Formula; Symmetry; Method; Formation enthalpy [eV atom⁻¹]; experiment
CsBiHf2O6; #25; r²SCAN; -2.81; -
Y2Fe3Ni; #166; r²SCAN; -0.06; -
γ'-molybdenum monocarbide; #194; r²SCAN; 0.07; MoC (simple hexagonal, P-6m2): formation enthalpy -8.4 kJ/mol, or -0.0435 eV/atom (298 K)
BaLaCuSe3; Cmcm; PBE; -1.63; -
AcBiFe2O6; #26; r2SCAN+rVV10; -2.19; -
AlTaO4 (aluminum tantalate); #12; r²SCAN; -3.20; -
Li4LaAl8; #139; PBE; -0.23; -
Ba3FeOsO7; #38; r2SCAN+U; -2.22; -
SrPtGeSb2; #107; r2SCANh; -0.62; -
Na3LuSb2; Pn-3m; r²SCAN; -0.67; -
double perovskite cesium sodium iron chloride; #225; r2SCAN+U+rVV10; -1.85; -
EuBi(BO3)2; R-3; r2SCAN+rVV10; -2.51; -
PbMnO3 (lead manganite); #1; r2SCAN+rVV10; -1.66; -
LuZnF5; P2/c; PBE; -3.22; -
BeB4O4N2; C222; r²SCAN; -2.10; -
GdCrRu4Si3; #129; r²SCAN; -0.71; -
RbPd3AsTe3; #160; r2SCAN+rVV10; -0.43; -
FeAu(CO3)2; #2; r²SCAN; -1.15; -
CsBaLaWO6; #216; r²SCAN; -2.87; -
TlAuCl2; Pa-3; r²SCAN; -0.76; -
Cs5(O2)F5; #12; HSE06+D3; -2.31; -
Ti3Pt5; #72; PBE; -0.95; -
MgP2O6 (magnesium metaphosphate); #15; PBE0; -2.51; -
Li8GdCu; #123; r²SCAN; 0.02; -